First-principles data

YAG (Y₃Al₅O₁₂) (No. 230), C substituting for Y / r²SCAN (remark: this charge state isn't settled) / nearest-neighbour distance dNN of C (neighbour: O), charge -4: 1.46 Å / C off-site displacement, q = -4: 2.58 Å
Aurivillius-phase SrBi₂Ta₂O₉ (No. 36), C substituting for Bi / r²SCAN / nearest-neighbour distance dNN of C (neighbour: O), charge +1: 1.26 Å / C off-site displacement, q = +1: 1.60 Å / nearest-neighbour distance dNN of C (neighbour: O), charge -1: 1.15 Å / C off-site displacement, q = -1: 0.40 Å